{"compound": "CdGa4Sb4S", "space_group": "I-4", "method": "r²SCAN", "E_form [eV per atom]": -0.24}
{"compound": "Mg2P2Se6", "space_group": "C2/m", "method": "HSE06", "theoretical energy gap [eV]": 2.89}
{"compound": "Hf6Zr3O", "space_group": "Cmc21", "system": "(111) face", "method": "r²SCAN", "γ_surf [J m⁻²]": 2.04}
{"compound": "AgZn2InS4", "space_group": "I-42m", "system": "neutral Zn vacancy, Zn-rich", "method": "r²SCAN", "energy of formation [eV]": 3.98}
{"compound": "La2FeCrO6", "space_group": "P21/c", "system": "neutral vacancy on the oxygen sublattice", "method": "r2SCAN+U", "net moment change per monovacancy (ΔM_vac) [μ_B]": 0.00}
{"compound": "Fe5CoGe6", "space_group": "P2/m", "method": "r²SCAN", "site magnetic moment (max.) [μ_B]": 2.39, "saturation magnetic polarisation Js [T]": 0.00, "magnitude of the spin polarisation P at the Fermi energy [%]": 0.00, "FM stabilisation energy against the most favourable competing order [meV per magnetic atom]": -29}
{"compound": "Mg14HgFeSi8O32", "space_group": "P-1", "method": "r2SCAN+U", "V/N [Å³ per atom]": 10.6}
{"compound": "PrAlO3", "space_group": "R-3c", "method": "HSE06", "remark": "4f levels left out", "theoretical direct gap Eg^dir [eV]": 5.55, "theoretical electronic band gap Eg with SOC included [eV]": 5.47}